r²SCAN run on WMoRhAl9 intermetallic in No. 149 finished: ρ_calc = 5.810 g/cm3, ⟨d_NN⟩ = 2.695 Å, lattice parameter a = 4.847 Å, c-axis lattice parameter = 8.786 Å, average of the 12 shortest interatomic distances from the Rh site = 2.731 Å
r²SCAN run on cobalt nickel silicide Co3NiSi8 in No. 221, biaxially strained by +4.5% in the (110) plane finished: ρ_calc = 4.840 g/cm3, ⟨d_NN⟩ = 2.320 Å, smallest first-neighbour distance of cobalt = 2.314 Å, maximum distance from Co to its first-shell neighbors = 2.360 Å, strain along the (110) plane normal = -4.203 %
r²SCAN run on TaPd intermetallic in No. 123 finished: ρ_calc = 14.81 g/cm3, ⟨d_NN⟩ = 2.801 Å, lattice parameter a = 2.801 Å, c-axis lattice parameter = 4.106 Å, average of the 12 shortest interatomic distances from the Pd site = 2.835 Å
r²SCAN run on ordered In0.25Al0.75As in No. 156 finished: ρ_calc = 4.250 g/cm3, ⟨d_NN⟩ = 2.479 Å, lattice parameter a = 4.077 Å, c-axis lattice parameter = 13.45 Å, average of the 4 shortest interatomic distances from the As site = 2.506 Å
r²SCAN run on Sc6Sn2SiTe3 in C2/m finished: ρ_calc = 5.095 g/cm3, ⟨d_NN⟩ = 2.828 Å, lattice parameter a = 7.126 Å, b-axis lattice constant = 12.33 Å, c-axis lattice parameter = 7.213 Å, ∠(a, c) of the conventional cell = 109.2 deg
HSE06 run on AlGa3As2Sb2 in No. 5 finished: ρ_calc = 5.059 g/cm3, ⟨d_NN⟩ = 2.518 Å, lattice parameter a = 13.19 Å, b-axis lattice constant = 5.920 Å, c-axis lattice parameter = 5.918 Å, ∠(a, c) of the conventional cell = 116.6 deg
HSE06 run on Cd3In3P3Se2S in No. 8 finished: ρ_calc = 5.007 g/cm3, ⟨d_NN⟩ = 2.564 Å, lattice parameter a = 7.291 Å, b-axis lattice constant = 12.63 Å, c-axis lattice parameter = 7.360 Å, ∠(a, c) of the conventional cell = 109.3 deg
HSE06 run on RbLi2CuS2 in I4/mmm finished: ρ_calc = 2.858 g/cm3, ⟨d_NN⟩ = 2.432 Å, lattice parameter a = 4.532 Å, c-axis lattice parameter = 12.84 Å, average of the 4 shortest interatomic distances from the Li site = 2.515 Å